crystal & case & functional & remark & result \\
\hline
InP(110) with a W$_{2}$C(010) overlayer & - & r2SCAN+rVV10 with HSE06 band edges & this method failed a lab check: a barrier's change between two metals on one substrate & Schottky barrier Φ$_{n}$ 0.54 eV; Schottky barrier Φ$_{p}$ 0.85 eV \\
I-42d AgAlS2(110) on I-42d MgGeP2(110) & - & r2SCAN+rVV10 with HSE06 band edges & not checked against measurements & E$_{v}$(film) - E$_{v}$(substrate) -0.88 eV; E$_{c}$(film) - E$_{c}$(substrate) 0.23 eV \\
PtS2 on Mo0.5W0.5Te2 & - & HSE06 with r2SCAN's spin-orbit shift & - & computed band gap of the bottom layer 1.286 eV; computed band gap of the top layer 2.621 eV \\
InAlAs (In content 25%)/InAlAs (In content 43.75%) heterostructure on InP(001) & - & HSE06 with spin–orbit coupling & - & E$_{c}$(second layer) - E$_{c}$(first layer) -0.197 eV; E$_{v}$(first layer) - E$_{v}$(second layer) -0.029 eV; computed band gap of the first layer 1.753 eV; computed band gap of the second layer 1.528 eV \\
TbAs(100)/hexagonal BN(0001) & - & r2SCAN+rVV10 & - & minimum distance across the interface d$_{min}$ 3.71 Å; interfacial dipole energy 0.41 eV \\
TmAu(110)/NiS(11$\bar{2}$0) & - & r2SCAN+rVV10 & - & ideal work of separation 2.73 J/m2; minimum distance across the interface d$_{min}$ 2.59 Å; interfacial contact potential -1.99 eV \\
NiZn/Si(001) Schottky contact & - & r2SCAN & - & energy per unit interface area 0.13 J/m2 \\
largely disordered Al on amorphous HfO2 with 4.5 O/nm² between them & - & r2SCAN with HSE06 band edges & a learned potential made the glass; doubtful & Schottky barrier Φ$_{p}$ 4.403 eV \\
corundum-type Al$_{2}$O$_{3}$(11$\bar{2}$0)/RuAl(110) interface & - & r2SCAN+rVV10 with HSE06 band edges & - & Schottky barrier Φ$_{n}$ 3.39 eV \\
GaN(10$\bar{1}$0)/NiAl(110) interface & - & r2SCAN+rVV10 & this method failed its lab check & ideal work of separation 2.07 J/m2; work of adhesion (limited to the metal's work of cohesion) 2.07 J/m2; Young–Dupré contact angle 88 ° \\
hexagonal Co(0001)/InN(0001)A & - & r2SCAN+rVV10 & this method failed a lab check: work of separation & ideal work of separation 3.06 J/m2 \\
HgCdSe (Hg content 62.5%)/Cd$_{0.1875}$Mg$_{0.8125}$Se$_{0.9375}$Te$_{0.0625}$ heterostructure on ZnTe(001) & - & HSE06 with spin–orbit coupling & - & E$_{c}$(second layer) - E$_{c}$(first layer) 1.723 eV; E$_{v}$(first layer) - E$_{v}$(second layer) 0.710 eV; computed band gap of the first layer 0.285 eV; computed band gap of the second layer 2.718 eV \\
As_Si substitutional impurity at the NiSi$_{2}$(001)∥Si(001) interface & impurity sheet density 1.69×10¹⁴ cm⁻² & r2SCAN & the Fermi level reaches a band edge; an idealized interface; this method failed its lab check & Schottky barrier height for electrons -0.04 eV; φ$_{B}$,p 0.82 eV \\
a-Al$_{2}$O$_{3}$–crystalline W$_{3}$Nb interface, with 7 interfacial O atoms per nm² & - & r2SCAN with HSE06 band edges & a learned potential made the glass; doubtful & Schottky barrier Φ$_{p}$ 3.577 eV \\
P-3m1 Zr5Te6(10-11) on Fm-3m CaSe(100) & - & r2SCAN+rVV10 & this method failed a lab check: work of separation & ideal work of separation 0.36 J/m2 \\
Cr/AlGaN$_{2}$(10$\bar{1}$0) Schottky contact & - & r2SCAN with HSE06 band edges & this method failed its lab check & Schottky barrier Φ$_{n}$ 1.57 eV; Schottky barrier Φ$_{p}$ 2.62 eV \\
Ni$_{3}$Sn$_{4}$(100)/YOF(0001) & - & r2SCAN+rVV10 & this method failed a lab check: work of separation & ideal work of separation 0.58 J/m2 \\
LaAl$_{0.25}$Lu$_{0.75}$O$_{3}$/LaGa$_{0.5}$Sc$_{0.5}$O$_{3}$ heterostructure on LaGa$_{0.5}$Sc$_{0.5}$O$_{3}$(001) & - & a dielectric-dependent hybrid with spin–orbit coupling & this method failed a lab check: barrier for electrons & E$_{c}$(second layer) - E$_{c}$(first layer) -0.357 eV \\
film of Sr$_{3}$As$_{4}$(110) on MgGeP$_{2}$(001) & - & r2SCAN+rVV10 with HSE06 band edges & - & E$_{v}$(film) - E$_{v}$(substrate) 0.15 eV; E$_{c}$(film) - E$_{c}$(substrate) -0.80 eV \\
TaCr$_{2}$/β-Ga$_{2}$O$_{3}$(001) Schottky contact & - & r2SCAN with HSE06 band edges & this method failed its lab check & Schottky barrier Φ$_{n}$ 0.09 eV; Schottky barrier Φ$_{p}$ 4.09 eV \\
a-Ti$_{0.9}$B$_{0.1}$O$_{1.95}$/GaN & - & r2SCAN with hybrid band edges & a learned potential made the glass & E$_{v}$(semiconductor) - E$_{v}$(insulator) 0.983 eV \\
ZnSnF$_{6}$(01$\bar{1}$2)/cubic BN(110) & - & r2SCAN+rVV10 & - & ideal work of separation 0.79 J/m2; minimum distance across the interface d$_{min}$ 1.45 Å; interfacial dipole energy 0.87 eV \\
P42/nmc ZrO2(001) on Fm-3m ZrN(100) & - & r2SCAN+rVV10 & carriers leaked into the film; an idealized interface; this method failed its lab check & static (relaxed-ion) inverse interfacial capacitance -1.0 m²/F; added EOT (electronic + ionic response) -0.4 Å \\
Ta-terminated Ta$_{2}$N(10$\bar{1}$1)/Nb(110) interface & - & r2SCAN+rVV10 & - & ideal work of separation 4.55 J/m2; work of adhesion (limited to the metal's work of cohesion) 4.55 J/m2; Young–Dupré contact angle 33 °; metal–substrate distance 1.56 Å \\